## monoclinic zirconium oxide, nearest-neighbor Mg_Zr–Si_Zr pair, charge -1, spin 1/2, about C1 symmetry, nucleus: Zr with 7 O at 2.09 to 2.19 Å, 2.09 Å from the atom with the most spin
hybrid DFT (HSE06) results
remark: this charge is never the stable one; the isotropic part is numerically unsure by about 3 MHz; the isotropic part lacks core polarization
isotropic hyperfine parameter a for zirconium-91: 13.2 MHz

## hafnium zirconate (Pc, No. 7), nearest-neighbor F_O–W_Hf pair, polar orthorhombic phase, Hf and Zr in alternate (001) planes, charge 0, spin 3/2, on the O site with 2 Hf and 1 Zr at a mean 2.11 Å, about C1 symmetry, nucleus: Zr with 7 O at 2.04 to 2.29 Å, 3.42 Å from the atom with the most spin
hybrid DFT (HSE06) results
remark: hardly checked against measurements for such a metal; the isotropic part is numerically unsure by about 3 MHz; the isotropic part lacks core polarization
isotropic hyperfine parameter a for zirconium-91: -4.97 MHz